First-principles data

Within r2SCAN, an In atom (with a share of the trapped electrons; neighbours O at 2.10, 2.13, 2.14 and 2.22 Å; nearest metal In at 3.05 Å; 1.91 Å from the defect) at an O vacancy (charge 0; the missing O was bonded to 3 In; nearest metals In at 1.9 Å, In at 1.9 Å, In at 2.0 Å, Ga at 3.5 Å and In at 3.8 Å) in a-In–Ga–Zn–O with cation ratio In:Ga:Zn = 3:1:1 (remark: a learned potential made the glass) is found to have a gain of s electrons in the atom's sphere (relative to the same atom without the defect) of 0.07.
An In atom (with a share of the trapped electrons; neighbours O at 2.13, 2.20, 2.23, 2.35 and 2.46 Å; nearest metal Ga at 2.72 Å; 3.21 Å from the defect) at interstitial H (charge -1; as a hydroxyl; nearest metals Ga at 2.6 Å, Ga at 2.6 Å, Zn at 3.1 Å, Zn at 3.1 Å and Zn at 3.2 Å) in amorphous InGaZnO₄ cooled from the melt at 3 K/ps was studied in r2SCAN (remark: a learned potential made the glass; metals trap two of the electrons, and in HSE06 such forms are almost never as stable as charge +1; includes a lasting rearrangement of the glass), where its gain of s electrons in the atom's sphere (relative to the same atom without the defect) equals 0.10.